{"formula": "amorphous HfO2 (6.7 OH per nm²) after chemisorption of CoCp2 as O-Co(C5H5)* at O-H* sites with release of CpH", "case": "reaction Co(C5H5)* + H2 → CoH* + CpH, 1.19 nm² cell", "xc": "HSE06-D3(BJ)//r2SCAN+rVV10", "remark": "not checked against measurements; a spin crossing wasn't calculated; its electronic state is in doubt; one patch of a glass that a learned potential made; the precursor's own reaction is doubtful; the reference surface relaxed to a lower form", "transition-state energy relative to the separated reactants [eV]": 1.59}